Calculated properties

Task: estimate the r2SCAN+rVV10 result for orthorhombic francium iron sulfide (Fr2FeS2) (Ibam, No. 72).
Answer: electron density of states mass 0.83 m_e, effective density of conduction states at 300 K 1.9e+19 per cm³, distance to the next conduction band of its spin 0.24 eV, distance to the conduction bottom of the other spin 0.35 eV, hole mass 13 m_e and hole density of states mass 8.2 m_e